compound	case	theory	remark	F 1s binding energy (referenced to the vacuum level of the adsorbate-free surface, calibrated to one measured line) [eV]
monoclinic HfO2(001) after fluorination, with 7.6 F atoms/nm² in bridge sites	F atom (bonded to Hf of the surface; F-surface Hf 1.90 Å) of reacted NF3 (split into NO (with O from the slab, with no bond to the surface) and 3 × F (on Hf)), coverage 0.95 × 10¹⁴ cm⁻²	r2SCAN ΔSCF on r2SCAN+rVV10 geometries	its lab check passed, but had no case like this; one of several forms of this termination; the surface is metastable, as it has a lower form; other products may be lower	689.73